Simulation summary

A (100) slab of Au2InLu2 (P4/mbm, no. 127) (film thickness 3.9 Å) was studied in PBEsol, where its work function equals 3.73 eV.
Within PBEsol, a (110) slab of MgRu2Ta (Fm-3m, no. 225) (film thickness 4.4 Å) is found to have a work function of 4.45 eV.
A (010)-oriented film of AgRhSr4 (slab thickness of about 14 Å, indexed in the ordered cell, Sr atoms nearest the surface replaced with La) was studied in vdW-DF-C09, where its work function equals 2.00 eV.
Within r2SCAN+rVV10, a (101) slab of Fe2Ni2PdPt (P4/mmm, no. 123) (film thickness 10.2 Å) is found to have a work function of 4.59 eV.
Within PBEsol, the (100) surface of RuIn3 (Pnma) (7.3 Å film) (remark: doubtful) is found to have a work function of 4.06 eV.
A (10-10) slab of ordered Hf0.5Ti0.5N (P-3m1, no. 164) (film thickness 6.2 Å) was studied in PBEsol, where its work function equals 4.02 eV.
A (110) film of Ni2AgSi (about 8 Å thick (on the ordered crystal's own axes)) was studied in HSE06, where its work function equals 4.50 eV.
Within r2SCAN+rVV10, a (110) slab of AgMnZn (P4/nmm, no. 129) (film thickness 3.9 Å) is found to have a work function of 4.55 eV.